Calculated properties

CaAl2Se4 in I422 by HSE06 -> calculated minimum direct energy gap 3.814 eV